Simulation summary

4H-SiC:Al ([Al] = 10^18.65 cm⁻³, growth temperature 2000 °C, anion share 0.7)
functional: r²SCAN
log₁₀ of the valence-band hole concentration in cm⁻³: 17.95
acceptor level above the valence band maximum: 0.160 eV
solid solubility as log10(atoms/cm³): 20.42
supersaturation expressed as a chemical potential difference: -1.42 eV